Q: What does PBEsol give for Pt_4 cluster on monolayer MoTe2 (lowest-lying isomer found, unreacted with the support) (remark: the same calculation in r2SCAN+rVV10 missed its lab check; the program warned about an electronic state)?
A: The binding energy per atom against free atoms (positive if bound) is 4.54 eV.

Q: What does r²SCAN+rVV10 give for Sb 4-atom cluster on dimerized Si(100)-(2×1) carrying a single H on every dimer atom (lowest-lying isomer found, unreacted with the support) (remark: this method missed its lab check; a much lower form may have been missed; the flat form isn't level)?
A: The binding energy per atom against free atoms (positive if bound) is 2.37 eV.